Computed values

| Crystal | Space group | System | Theory | Remark | Result |
|---|---|---|---|---|---|
| Sc4PS4 | I4/m | neutral V_S center, 36-atom simulation cell | DFT-PBEsol | - | density of states within about 0.4 eV of the Fermi level 0.342 states/eV per atom |
| V2HfMoO8 | Cmm2 | - | DFT-r2SCAN | doubtful: the run may have ended in a false, metastable or unconverged electronic or spin state | density of states within about 0.4 eV of the Fermi level 0.370 states/eV per atom; spin polarisation near the Fermi level 51.10 %; largest spin moment on one atom 1.405 μB |
| Au3Sb2 | Ibam | Sn_Sb center, site fraction 1/12 | SOGGA11 | - | density of states within about 0.4 eV of the Fermi level 0.396 states/eV per atom |
| NbPd5Al | P4/mmm | - | optB88-vdW | - | density of states within about 0.4 eV of the Fermi level 0.522 states/eV per atom |
| Zr10CrSb4As | C2 | neutral V_Zr center (6-fold site), 32-atom simulation cell | DFT-r2SCAN | doubtful: the average over energy may be far from the value at the Fermi level itself, and can even change the other way | density of states within about 0.4 eV of the Fermi level 0.754 states/eV per atom |
| Y2Ni6AlTl3 | C2/m | - | DFT-r2SCAN | - | density of states within about 0.4 eV of the Fermi level 0.822 states/eV per atom; energy of mixing from YNi3Al2 and YNi3Tl2 in the Cmmm structure 5.190 meV/atom |
| Sn3Ge3Si | Cm | neutral V_Si center (next to 1 Ge, 1 Si and 2 Sn), 42-atom simulation cell | DFT-r2SCAN | doubtful: a label or description may not fit the structure that was computed | density of states within about 0.4 eV of the Fermi level 0.180 states/eV per atom |
| Ta2W2Mo | R-3m | Hf substituting for W, 1 in 14 | HSEsol | - | density of states within about 0.4 eV of the Fermi level 0.522 states/eV per atom |